DFT results

BEEF-vdW on rev-vdW-DF2 geometries predicts that an ordered monolayer of the thiol C18H38S (R-SH → RS* + ½ H2, R = octadecyl) on bare Cu(100) (3.94 molecules per nm², 1 per cell) (remark: not checked against measurements) has a work function of the surface without the monolayer of 4.73 eV. optB88-vdW on rev-vdW-DF2 geometries predicts that an ordered monolayer of the phosphonic acid C12H11O3P (R-PO(OH)2 → RPO3H* + ½ H2, R = biphenyl-4-yl) on bare Mo(110) (3.58 molecules per nm², 1 per cell) (remark: not checked against measurements; noisy by about 0.05 eV) has a work function of the surface without the monolayer of 4.84 eV. r2SCAN+rVV10 on rev-vdW-DF2 geometries predicts that an ordered monolayer of the phosphonic acid C8H19O3P (R-PO(OH)2 → RPO3H* + ½ H2, R = octyl) on (111) face of bare iridium (5.24 molecules per nm², 1 per cell) (remark: not checked against measurements) has a work function of the surface without the monolayer of 5.64 eV. optB88-vdW on rev-vdW-DF2 geometries predicts that an ordered monolayer of the alcohol C8H18O (R-OH → RO* + ½ H2, R = octyl) on (110) face of bare tungsten (3.54 molecules per nm², 1 per cell) (remark: not checked against measurements; noisy by about 0.05 eV) has a work function of the surface without the monolayer of 5.05 eV. optB88-vdW on rev-vdW-DF2 geometries gives an ordered monolayer of the thiol C12H10S (R-SH → RS* + ½ H2, R = biphenyl-4-yl) on adsorbate-free TiN(100) (4.48 molecules per nm², 2 per cell) (remark: not checked against measurements; noisy by about 0.05 eV) a work function of the surface without the monolayer of 3.18 eV. optB88-vdW on rev-vdW-DF2 geometries gives an ordered monolayer of the thiol C10H5F17S (R-SH → RS* + ½ H2, R = 1H,1H,2H,2H-perfluorodecyl) on (110) face of bare tantalum (3.72 molecules per nm², 2 per cell) (remark: not checked against measurements; noisy by about 0.05 eV) a work function of the surface without the monolayer of 4.99 eV. optB88-vdW on rev-vdW-DF2 geometries predicts that an ordered monolayer of the amine C6H7N (R-NH2 → RNH2*, R = phenyl) on bare Ru(0001) (4.54 molecules per nm², 2 per cell) (remark: not checked against measurements; noisy by about 0.05 eV) has a work function of the surface without the monolayer of 5.32 eV. optB88-vdW on rev-vdW-DF2 geometries gives an ordered monolayer of the phosphonic acid C12H27O3P (R-PO(OH)2 → RPO3H* + ½ H2, R = dodecyl) on (111) face of bare rhodium (4.02 molecules per nm², 1 per cell) (remark: not checked against measurements; noisy by about 0.05 eV) a work function of the surface without the monolayer of 5.47 eV. optB88-vdW on rev-vdW-DF2 geometries gives an ordered monolayer of the thiol C6H5F9S (R-SH → RS* + ½ H2, R = 1H,1H,2H,2H-perfluorohexyl) on bare Ag(111) (3.47 molecules per nm², 1 per cell) (remark: not checked against measurements; noisy by about 0.05 eV) a work function of the surface without the monolayer of 4.77 eV.